Simulation summary

(101) surface of α-cristobalite SiO2 with a single-silanol density of 4.9 nm⁻², Hf atom (in C3H10HfNO2; bonded to 2 O and N, and to 2 O of the surface) of the adsorbed product of the step O-Hf(NEtMe)2(OH)* + H2O → O-Hf(NEtMe)(OH)2* + HNEtMe (earlier: Hf(NEtMe)4 binds at O-H and loses NEtMe as HNEtMe, then H2O replaces the grafted group's NEtMe with OH, releasing HNEtMe), 0.61 nm⁻² coverage
functional: r2SCAN on r2SCAN+rVV10 geometries
remark: the product may have lower forms
Bader effective charge of hafnium in the ground state: 2.54 e
final-state Bader charge of Hf, including the core-hole charge: 2.66 e
Bader electron gain ΔN of the adsorbate in response to core ionization (overestimates the transferred charge): 0.27

amorphous InGaZnO4, Zn atom (bonded to 4 O; 3.39 Å from the defect) at interstitial H (charge -1; as a hydroxyl; nearest metals Ga at 2.7 Å, In at 2.8 Å, In at 2.8 Å, Zn at 2.9 Å and In at 2.9 Å)
functional: HSE06 on r2SCAN geometries
remark: such values missed their lab check; a learned potential made the glass; it may ionize in a larger cell; metals trap two of the electrons, and in HSE06 such forms are almost never as stable as charge +1
⁶⁷Zn quadrupole coupling C_Q (eQV_zz/h): 17.5 MHz

bond scission in adsorbed CCHCHC to give 2 CHC* on Ru(10-11)
functional: harmonic transition-state theory on rev-vdW-DF2
remark: this method missed its lab check on barriers
200 °C forward rate constant, log10(k/s⁻¹): -1.1
300 °C forward rate constant, log10(k/s⁻¹): 1.5
400 °C forward rate constant, log10(k/s⁻¹): 3.4
log10 of the reverse rate coefficient in s⁻¹ per surface site at 300 °C, for unit coverages of the reacting species: 1.6

reaction H2* → 2 H* on Mo(110) precovered with 1.1 PhEt per nm², 1.75 nm² cell, PhEt: ethylbenzene
functional: harmonic transition-state theory on RPBE//rev-vdW-DF2
log10 of the reverse rate coefficient in s⁻¹ per surface site at 300 °C, for unit coverages of the reacting species: 4.8
log10 of the probability of reaction per impinging gas molecule at 300 °C, provided the layer does not block it: -0.3

F atom transfer from adsorbed Al(CH3)2ClF to the Al-terminated Al3Ti(110) surface, leaving Al(CH3)2Cl*
functional: r2SCAN+rVV10//rev-vdW-DF2
remark: the same calculation in rev-vdW-DF2 missed its lab check
transition-state energy relative to the adsorbed reactant: 1.19 eV

Rh (Fm-3m), Ir impurity
functional: PBEsol on r2SCAN geometries
remark: the same calculation in r2SCAN missed its lab check on differences between solutes
equilibrium vacancy-mechanism diffusion activation energy Q, measured from its lowest-energy site: 4.61 eV

monoclinic HfO2, H interstitial defect complexed with O-site F, 3-fold Hf-coordinated O site, mean distance 2.08 Å, total magnetic moment 0 μB for q = +2 and 1 μB for q = +1
functional: HISS
remark: one charge is never the lowest (negative U); the pair isn't bound at some charges
configuration coordinate displacement ΔQ for the +2/+1 transition: 2.46 amu^½ Å
maximum displacement of any atom between the q = +2 and q = +1 geometries: 0.20 Å

gas-phase oxidative addition Ru(PhEt) + NH3 → RuH(PhEt)(NH2), PhEt: ethylbenzene
functional: PBE0-D3(BJ)//ωB97X-D3(BJ) (ωB97X-V for some structures)
remark: the same calculation in ωB97M-V missed its lab check on activation energies
transition-state enthalpy relative to the separated reactants at 298 K for the triplet pathway: 3.4 kJ/mol

Si, single vacancy complexed with Ge on a lattice site, total magnetic moment 0 μB for q = 0 and 1 μB for q = -1, metastable configuration at q = -1
functional: DD-r2SCAN
remark: the spin is unsure
transition level ε(0/−) measured from the VBM: 0.69 eV
transition level ε(0/−) measured down from the CBM: 0.46 eV

TeOF4(OH)⁻ (aq), singlet state, octahedral geometry
functional: ωB97M-V/SMD//B3LYP-D4 with 12 explicit outer waters
summed IAO partial charge of the outer waters: -0.10 e

the aqueous cleavage of the Si-C bond of Si(OH)3-CH2NH2 (a cluster model of a low-k film, as made or after a plasma) by water, 3 further explicit waters, in pure water, associative path
functional: PBE0-D3(BJ)/SMD//B3LYP-D4
remark: this method missed its lab check; the change with temperature is unreliable
log10 of the Eyring rate constant per bond (s⁻¹) in pure water at 80 °C: -3.5
log10 of the Eyring rate constant per bond (s⁻¹) in pure water at 160 °C: -2.1

Si0.5Ge0.5(100)-(2×1), with one H on each dimer atom, band of the antisymmetric Mo-O stretch of O bonded to Mo (one mode per cell) at the reacting site after the step Si-H* + MoO2Cl2 → Si-MoO2Cl* + HCl, 1.2 nm² cell
functional: rev-vdW-DF2
remark: one random arrangement of the alloy; the product may have lower forms
mean length of the bonds involved in the stretch: 1.702 Å